DFT results

N$_{2}$ on Al/Sc-terminated Al$_{3}$Sc(111) by rev-vdW-DF2 => d$_{min}$(N–Al), adsorbate N to surface Al 1.89 Å, d$_{min}$(N–Sc), adsorbate N to surface Sc 2.08 Å, r(N–N) within the adsorbate 1.45 Å
pyridine adsorbed on bare NiAl(110), not dissociated, surface concentration 1.08E14 cm-2 by vdW-DF2 => d$_{min}$(N_ads-Al_surf) 2.14 Å
N$_{2}$ on Al-terminated γ-TiAl(110) by rev-vdW-DF2 => d$_{min}$(N–Al), adsorbate N to surface Al 1.86 Å, d$_{min}$(N–Ti), adsorbate N to surface Ti 1.99 Å, r(N–N) within the adsorbate 1.35 Å
HN(CH3)2 adsorbed on Al/Rh-terminated RhAl(110) by rev-vdW-DF2 => d$_{min}$(N–Al), adsorbate N to surface Al 2.12 Å, d_C–N of the adsorbed species 1.48 Å